Calculated properties

When TiV₂Si₆ [C222] is calculated with PBEsol, the lowest optical phonon at the zone centre (negative if imaginary) is 137.4 cm⁻¹, the electron-phonon coupling constant λ is 0.217 and the electrons' mean free path at 300 K is 13.67 nm. We ran r²SCAN on Zn₂GaAl [C2/m] (pressure: 12 GPa) and found that its lowest optical phonon at the zone centre (negative if imaginary) is 92.54 cm⁻¹. When Al₂InGa₂As₅ [Cm] (biaxial ε_∥ = +2.4%, (010) plane) is calculated with HSE06, the lowest optical phonon at the zone centre (negative if imaginary) is 58.91 cm⁻¹. When NbVIr₂ [P4/mmm] is calculated with PBEsol, the lowest optical phonon at the zone centre (negative if imaginary) is 95.99 cm⁻¹. We ran SOGGA11 on CaPdGa₂Pb [I4mm] (remark: doubtful: it relaxed to a cell whose proportions differ from the given one's by over 8%) and found that its lowest optical phonon at the zone centre (negative if imaginary) is -35.17 cm⁻¹. When chalcopyrite CuBS₂ (+0.5% uniaxial deformation along [110]) is calculated with r²SCAN, the lowest optical phonon at the zone centre (negative if imaginary) is 102.3 cm⁻¹, the mean electronic relative permittivity is 7.771 and the long-wavelength refractive index (mean over directions) is 2.788. When LiBaN [P4₂/mmc] (at the lattice parameters of LiSrN) is calculated with PBEsol, the lowest optical phonon at the zone centre (negative if imaginary) is 51.83 cm⁻¹. When Hf2Zr2C [P-3m1] is calculated with HSE12s, the lowest optical phonon at the zone centre (negative if imaginary) is 59.13 cm⁻¹. When PdAu₂Sn₄ [R3̄m] (+1% uniaxial deformation along [0001]) is calculated with r²SCAN, the lowest optical phonon at the zone centre (negative if imaginary) is 22.16 cm⁻¹. We ran PET-OMAD-S (machine-learned potential) on NaRbTeSe [P3m1] and found that its lowest optical phonon at the zone centre (negative if imaginary) is -33.04 cm⁻¹. We ran r²SCAN on MgSc2Pd3 [P4/mmm] (at 2.5 GPa) and found that its lowest optical phonon at the zone centre (negative if imaginary) is 85.47 cm⁻¹. When Lu₅TlWO₁₂ [P1] is calculated with PET-OMAD-S (machine-learned potential), the lowest optical phonon at the zone centre (negative if imaginary) is 60.65 cm⁻¹. We ran PBEsol on VMoF₆ [R3̄] (+0.75% uniaxial deformation along [112̄0]) and found that its lowest optical phonon at the zone centre (negative if imaginary) is 103.9 cm⁻¹. We ran r²SCAN on In₃BSbAs₃ [Amm2] and found that its lowest optical phonon at the zone centre (negative if imaginary) is 40.04 cm⁻¹. When Hf₃Se₄Te₂ [C2/m] is calculated with r2SCAN+D3(BJ), the lowest optical phonon at the zone centre (negative if imaginary) is 50.31 cm⁻¹. When Ca₆PtAg [Amm2] is calculated with PET-OMAD-S (machine-learned potential), the lowest optical phonon at the zone centre (negative if imaginary) is 54.82 cm⁻¹. We ran PET-OMat-S (machine-learned potential) on TaAu₂Al [P6₃/mmc] and found that its lowest optical phonon at the zone centre (negative if imaginary) is -46.94 cm⁻¹. We ran BEEF-vdW on Cs₄BeAs₂ [R3̄m] and found that its lowest optical phonon at the zone centre (negative if imaginary) is 31.67 cm⁻¹. When Hf₅Co [P4/mmm] is calculated with BEEF-vdW, the lowest optical phonon at the zone centre (negative if imaginary) is 49.02 cm⁻¹. We ran r²SCAN on NiCu₃Mg₂ [P3̄m1] (at the lattice parameters of NiCu₃Al₂) and found that its lowest optical phonon at the zone centre (negative if imaginary) is 59.93 cm⁻¹. When In₂AlNSb₂ [P3m1] is calculated with HSEsol, the lowest optical phonon at the zone centre (negative if imaginary) is 30.31 cm⁻¹. When AlSb [F4̄3m] (-1% uniaxial deformation along [110]) is calculated with r²SCAN, the lowest optical phonon at the zone centre (negative if imaginary) is 316.0 cm⁻¹, the mean lattice thermal conductivity at 300 K is 61.36 W/(m K) and the mean lattice thermal conductivity at 300 K with a single isotope of each element is 64.48 W/(m K). As measured, unstrained AlSb (F-43m) has a thermal conductivity of 0.6 W/(cm K) (298 K, lattice part). When Cd₂ZnSTe₂ [I4̄m2] is calculated with r²SCAN, the lowest optical phonon at the zone centre (negative if imaginary) is 43.91 cm⁻¹, the mean lattice thermal conductivity at 300 K is 7.386 W/(m K), the lattice thermal conductivity across the c axis at 300 K is 8.300 W/(m K) and the mean lattice thermal conductivity at 300 K with a single isotope of each element is 7.595 W/(m K). When Sb2O5 [Fdd2] (+1% biaxial strain in the (001) plane) is calculated with r²SCAN, the lowest optical phonon at the zone centre (negative if imaginary) is 86.40 cm⁻¹, the mean electronic relative permittivity is 3.961 and the long-wavelength refractive index (mean over directions) is 1.990. Experiment gives unstrained Sb2O5 (C2/c) a refractive index of 2 (at 589 nm).